Computed values

DFT-r2SCAN run on SnAu₄Sc [F4̄3m, cubic] finished: V/N = 20 Å3/atom